DFT results

Within r²SCAN+rVV10//rev-vdW-DF2, Cl loss from adsorbed SiCl4 to give SiCl3* and Cl* on the Ni/Si termination of NiSi(111) after preadsorption of 1.7 CH2CHCH2/nm² (A = 1.16 nm²) (remark: the same calculation in rev-vdW-DF2 missed its lab check on clean surfaces' barriers; DFT didn't follow the whole path) is found to have an E_TS − E_IS, with the adsorbed reactant as initial state of 0.54 eV, an E_TS relative to the gas-phase reactant of 0.05 eV and a coverage-induced shift of the transition-state energy from its clean-surface value, both relative to the gas phase of -0.11 eV.
Within RPBE//rev-vdW-DF2, the splitting of surface-bound N2O into surface-bound NO and one nitrogen adatom on rhodium (111) precovered with methylcyclopentadienyl at an areal density of 1.9 nm⁻² (A = 1.57 nm²) (remark: the reactant is unbound in this method, so this means little) is found to have an E_TS − E_IS, with the adsorbed reactant as initial state of 0.56 eV.
Within optB88-vdW//rev-vdW-DF2, the IrF6* → IrF5* + F* elementary reaction on Si-terminated IrSi ((011) facet, axes b < a < c) with an Ir precoverage of 19.1 per nm² (A = 1.57 nm²) (remark: the same calculation in rev-vdW-DF2 missed its lab check on clean surfaces' barriers; the surface itself rearranges) is found to have an E_TS − E_IS, with the adsorbed reactant as initial state of 0.03 eV and an E_TS relative to the gas-phase reactant of -2.54 eV.
Within rev-vdW-DF2, the reaction Al(EtCp)* → Al* + (EtCp)* on Al-terminated Ni2Al3(10-11) (remark: this method missed its lab check; DFT didn't follow the whole path) is found to have an E_TS − E_IS, with the adsorbed reactant as initial state of 0.61 eV and an E_TS relative to the gas-phase reactant of -1.27 eV.
SiH2I2(ads) → SiHI2(ads) + H(ads) over I-precovered (5.1 per nm²) Ru/Si-terminated RuSi(110) of the CsCl type (A = 0.97 nm²) was studied in RPBE//rev-vdW-DF2 (remark: the reactant is unbound in this method, so this means little), where its E_TS − E_IS, with the adsorbed reactant as initial state equals 0.91 eV.
the dissociation of adsorbed CCHN into adsorbed CHC and N on the Co/Si-terminated CoSi2(110) surface was studied in r²SCAN+rVV10//rev-vdW-DF2 (remark: the same calculation in rev-vdW-DF2 missed its lab check), where its E_TS − E_IS, with the adsorbed reactant as initial state equals 0.95 eV.
the reaction CH3CCH* → CH2CCH* + H* on Si/Ti-terminated C54-TiSi2(131) (axes a < b < c) was studied in RPBE//rev-vdW-DF2, where its E_TS − E_IS, with the adsorbed reactant as initial state equals 1.09 eV and its E_TS relative to the gas-phase reactant equals -0.86 eV.
the reaction CH3CH2I* → CH2CH2I* + H* on Ir(111) precovered with 3.1 acac per nm² (1.61 nm² cell, acac: acetylacetonate) was studied in rev-vdW-DF2 (remark: this method missed its lab check on clean surfaces' barriers; the layer has a lower arrangement that the search missed; the barrier may be too high, as the path starts above the reactants' lowest state; the layer rearranges into a higher form than its reference, and a lower one may exist; the search may have missed a lower arrangement of the layer), where its E_TS − E_IS, with the adsorbed reactant as initial state equals 1.36 eV and its E_TS relative to the gas-phase reactant equals 0.98 eV.
Within rev-vdW-DF2, the carbon-depositing step CCHCHCHCC* → CCHCHCHC* + C* on mixed aluminum/ruthenium-terminated RuAl(110) (remark: this method missed its lab check) is found to have an E_TS − E_IS, with the adsorbed reactant as initial state of 1.22 eV.
Within rev-vdW-DF2, the reaction Ru(C6H6)(chd)* → Ru(cyclo[CCHCHCHCHCH])(chd)* + H* on Ru(10-15) precovered with 5.9 NH per nm² (1.69 nm² cell, chd: 1,3-cyclohexadiene) (remark: this method missed its lab check on clean surfaces' barriers; the layer rearranges into a higher form than its reference, and a lower one may exist; the search may have missed a lower arrangement of the layer) is found to have an E_TS − E_IS, with the adsorbed reactant as initial state of 0.61 eV, an E_TS relative to the gas-phase reactant of -1.47 eV and a coverage-induced shift of the transition-state energy from its clean-surface value, both relative to the gas phase of 2.37 eV.
loss of the CH3N(CH2)CH2CH(CH3)O ligand from Ni(CH3N(CH2)CH2CH(CH3)O)* to the Ni(111) surface, leaving Ni* was studied in rev-vdW-DF2 (remark: this method missed its lab check; DFT didn't follow the whole path), where its E_TS − E_IS, with the adsorbed reactant as initial state equals 0.71 eV.
scission of SiH3CH3* into CH3* and SiH3* on Si-terminated WSi2 (112) in its tetragonal form, precovered with 18.5 W atoms per nm² (A = 1.24 nm²) was studied in rev-vdW-DF2 (remark: this method missed its lab check on clean surfaces' barriers; an adsorbed state may be short-lived; it may split as it lands; the layer is metastable; only an estimate, as no saddle converged; further bonds break past the saddle), where its E_TS − E_IS, with the adsorbed reactant as initial state equals 0.03 eV.
Within rev-vdW-DF2, the elementary step SiH2Cl2* → SiH2Cl* + Cl* on TaSi2(10-12) (Si termination) with N(CH3)2 pre-adsorbed at 3.9 per nm² (A = 1.53 nm²) (remark: this method missed its lab check on clean surfaces' barriers; an adsorbed state may be short-lived; it may split as it lands; the layer rearranges into a higher form than its reference, and a lower one may exist; further bonds break past the saddle) is found to have an E_TS − E_IS, with the adsorbed reactant as initial state of 0.77 eV.
Within r²SCAN+rVV10//rev-vdW-DF2, the reaction Hf(HI)NI2* → HfNI2* + HI* on Hf/N-terminated HfN(100) (remark: the same calculation in rev-vdW-DF2 missed its lab check; freeing the products takes more than this barrier; a reactant or product has no intact minimum) is found to have an E_TS − E_IS, with the adsorbed reactant as initial state of 0.20 eV.
CH3CHCH3* dissociating to CH3CCH3* + H* on Al/Cu-terminated θ-CuAl2(101) was studied in RPBE//rev-vdW-DF2, where its E_TS − E_IS, with the adsorbed reactant as initial state equals 1.42 eV.
the dissociation of adsorbed SiH3CH3 into adsorbed SiH2CH3 and H on the Cl-covered, Si-terminated NiSi2(111) surface (9.5 Cl nm⁻²) (A = 1.15 nm²) was studied in r²SCAN+rVV10//rev-vdW-DF2 (remark: the same calculation in rev-vdW-DF2 missed its lab check on clean surfaces' barriers; the surface itself rearranges; the layer rearranges into a higher form than its reference, and a lower one may exist), where its E_TS − E_IS, with the adsorbed reactant as initial state equals 1.78 eV, its E_TS − E(separately adsorbed products) equals 1.18 eV and its E_TS relative to the gas-phase reactant equals 1.54 eV.